Simulation summary

With the RPA on a reaction (on r2SCAN's orbitals), we obtain for BaBi₂O₄ [C2/m] a mean voltage with Li down to 1.5 V by the RPA of 1.86 V.

With the RPA on a reaction (on r2SCAN's orbitals, with some energies from r2SCAN), we obtain for ZnSn2O5 [Cmcm] (remark: from its rivals) a mean voltage with Li down to 1.5 V by the RPA of 2.00 V.

With the RPA on a reaction (on r2SCAN's orbitals), we obtain for bismite (bismuth(III) oxide) (reaction: cathode_Li) a mean voltage with Li down to 1.5 V by the RPA of 1.99 V.

With the RPA on a reaction (on r2SCAN's orbitals, with some energies from r2SCAN+U), we obtain for FeTiO3 [Cc] (remark: from its rivals) a mean voltage with Li down to 1.5 V by the RPA of 2.21 V.